When the reaction Hf(NMe2)4 → C8H23HfN4* + H* (by C-H scission; Hf(NMe2)4 = tetrakis(dimethylamido)hafnium) at a full inhibitor layer of acetic acid (bound by AcOH → C2H3O2* + ½ H2; 7.6 per nm²), less one molecule per cell, on clean Ru(0001) surface (slab cell with a surface area of 1.57 nm²) is calculated with r2SCAN+rVV10 (remark: an unconfirmed saddle), the Bader partial charge on the reacting Ru atom in the transition-state structure is 0.08 e, the Bader partial charge on the reacting C atom in the transition-state structure is 0.55 e and the Bader partial charge on the reacting H atom in the transition-state structure is -0.22 e.